Computed values

Q: What does r2SCAN+rVV10 with the gap of G0W0 from r2SCAN, with independent particles give for NaSiB6 [Cmce, No. 64] (gap: G0W0)?
A: The largest principal refractive index in the long-wavelength limit is 2.68 and the oscillator energy in the single-oscillator model of refractive index dispersion is 7.0 eV.

Task: estimate the r2SCAN+rVV10 with the gap of HSE06, with independent particles result for wurtzite AlAs.
Answer: largest principal refractive index in the long-wavelength limit 2.89 and oscillator energy in the single-oscillator model of refractive index dispersion 5.1 eV

Q: What does r2SCAN with the gap of HSE06, with independent particles give for NaGeB6 [Cmcm, No. 63]?
A: The largest principal refractive index in the long-wavelength limit is 2.77 and the oscillator energy in the single-oscillator model of refractive index dispersion is 6.4 eV.

Task: estimate the r2SCAN with the gap of HSE06, with independent particles result for Be7C2N2 [P-4m2, No. 115].
Answer: largest principal refractive index in the long-wavelength limit 2.29 and oscillator energy in the single-oscillator model of refractive index dispersion 9.5 eV

Task: estimate the r2SCAN with the gap of HSE06, with independent particles result for monoclinic TiBa2O4.
Answer: largest principal refractive index in the long-wavelength limit 1.93 and oscillator energy in the single-oscillator model of refractive index dispersion 9.6 eV

Task: estimate the r2SCAN with the gap of HSE06, with independent particles result for Cs2S [P-3m1, No. 164].
Answer: largest principal refractive index in the long-wavelength limit 1.92 and oscillator energy in the single-oscillator model of refractive index dispersion 6.4 eV

Task: estimate the r2SCAN+rVV10 with the gap of HSE06, with independent particles result for Al5AsP4 [Cmc21, No. 36].
Answer: largest principal refractive index in the long-wavelength limit 2.76 and oscillator energy in the single-oscillator model of refractive index dispersion 5.5 eV

Task: estimate the r2SCAN with the gap of HSE06, with independent particles result for Be5Si2N6 [C2/c, No. 15].
Answer: largest principal refractive index in the long-wavelength limit 2.06 and oscillator energy in the single-oscillator model of refractive index dispersion 11.2 eV

Task: estimate the r2SCAN with the gap of G0W0 from r2SCAN, with independent particles result for LaYAl2O6 [Pmn21] (gap: G0W0).
Answer: largest principal refractive index in the long-wavelength limit 1.91 and oscillator energy in the single-oscillator model of refractive index dispersion 12.6 eV

Q: What does r2SCAN with the gap of HSE06, with independent particles give for Mo2LuLiO8 [I-4, No. 82]?
A: The largest principal refractive index in the long-wavelength limit is 2.16 and the oscillator energy in the single-oscillator model of refractive index dispersion is 8.4 eV.

Task: estimate the r2SCAN with the gap of HSE06, with independent particles result for HfMgN2 [I41/amd, No. 141].
Answer: largest principal refractive index in the long-wavelength limit 2.63 and oscillator energy in the single-oscillator model of refractive index dispersion 6.1 eV

Task: estimate the r2SCAN with the gap of HSE06, with independent particles result for calcite-type GaBO3.
Answer: largest principal refractive index in the long-wavelength limit 1.82 and oscillator energy in the single-oscillator model of refractive index dispersion 12.9 eV